Simulation summary

Crystal, Space group, Method, Lowest optical phonon at Γ (negative if imaginary) by a learned potential [cm⁻¹], Highest phonon at Γ without the LO shift by a learned potential [cm⁻¹], Lowest phonon among the waves that double the cell (negative if imaginary) by a learned potential [cm⁻¹], "Most imaginary phonon (negative, or 0 if there is none) by a learned potential [cm⁻¹]", Top of the phonon spectrum by a learned potential [cm⁻¹], Mean phonon frequency by a learned potential [cm⁻¹]
Hf3P4, P4/nmm, "PET-MAD, harmonic, on a structure that the potential relaxed and DFT didn't", 12, 415, 6, 0, 421, 218
LaNbSe4, P2/c, "PET-MAD, harmonic, on a structure that the potential relaxed and DFT didn't", 50, 286, 27, 0, 309, 142